Ta₂W₃Mo₂ in R-3m, No. 166 | r2SCAN | average DOS within approximately ±0.2 eV of the Fermi level 0.383 states/eV per atom
Rb2CN2 in C2/m, Si substituting for C, 1 in 7 | PBEsol | theoretical maximum bandgap in the neighbourhood of the Fermi energy 1.828 eV | theoretical gap between the highest occupied and lowest unoccupied levels 1.828 eV
SrTl, film, in (110) orientation,, about 8 Å thick, with Ba for the outermost Sr | HSE06 (remark: doubtful) | average DOS within approximately ±0.2 eV of the Fermi level 0.418 states/eV per atom
AgAuPdSn in P3m1, (11-20) surface, 7.7 Å film | r2SCAN+D3(BJ)+SOC | work function 4.4 eV